Relaxed structures from a DFT study of the recoil ejection of AlBr2 from the surface of initially bare Al(111), then modified (added Br: 10.9 per nm²)

They can include metastable forms, forms that only their symmetry keeps from distorting, and reference structures, such as a clean host or a free molecule. Many lattices were held, and may come from another functional. Learned potentials proposed many of the starting structures, and made any amorphous part.

A slab (60 Al and 9 Br atoms), relaxed in r2SCAN with the first 24 atoms held:
69
Lattice="9.7696 0 0 -4.8848 8.4608 0 0 0 29.1" pbc="T T F"
Al 3.256 0 2
Al 8.141 0 2
Al 0.814 1.41 2
Al 5.699 1.41 2
Al -1.628 2.82 2
Al 3.256 2.82 2
Al 0.814 4.23 2
Al 5.699 4.23 2
Al -1.628 5.641 2
Al 3.256 5.641 2
Al -4.071 7.051 2
Al 0.814 7.051 2
Al 1.628 0 4.303
Al 6.513 0 4.303
Al -0.814 1.41 4.303
Al 4.071 1.41 4.303
Al 1.628 2.82 4.303
Al 6.513 2.82 4.303
Al -0.814 4.23 4.303
Al 4.071 4.23 4.303
Al -3.256 5.641 4.303
Al 1.628 5.641 4.303
Al -0.814 7.051 4.303
Al 4.071 7.051 4.303
Al 2.421 1.403 6.626
Al 4.882 5.607 6.637
Al 2.43 7.045 6.632
Al -0.01 8.435 6.641
Al 9.755 0.003 6.676
Al 7.326 1.408 6.681
Al -0.013 2.815 6.673
Al 4.877 2.801 6.665
Al 2.406 4.204 6.666
Al 7.326 4.207 6.685
Al -0.001 5.603 6.692
Al -2.448 7.019 6.663
Al 3.254 0.019 8.944
Al 3.241 5.647 8.928
Al -4.065 7.064 8.939
Al 8.117 0.004 9.016
Al 5.69 1.391 8.992
Al 3.232 2.8 9.019
Al 5.764 4.226 9.039
Al 0.815 7.045 8.998
Al 0.799 1.461 9.051
Al -1.579 2.827 9.131
Al -1.605 5.615 9.065
Al 0.828 4.24 9.19
Al 4.052 4.271 11.151
Al -3.295 8.459 11.241
Al 6.542 2.712 11.333
Al -3.264 5.738 11.33
Al 4.039 7.004 11.322
Al -0.876 7.199 11.255
Al 8.949 1.265 11.405
Al 4.021 1.498 11.404
Al 1.624 5.684 11.382
Al 1.583 8.446 11.568
Br 7.03 4.2 13.266
Br 0.781 5.047 13.708
Br 3.511 2.433 13.896
Br -0.172 1.587 14.079
Br 6.289 0.177 14.316
Br 4.147 6.147 14.841
Br -2.278 7.462 14.85
Al 1.925 1.151 15.112
Al 1.944 6.534 15.195
Br 1.802 1.979 17.194
Br 1.109 6.267 17.254
